Computed values

PBEsol predicts that three-coordinated nitrogen in 5-nm-thick HfO2 on top of 1.5-nm-thick SiO2 has an equivalent oxide thickness of 2.63 nm.